tetragonal W₄Rh₅Zn (No. 123), (110) surface, 7.8 Å film by DFT (PBEsol) => calculated band-gap energy 0.00 eV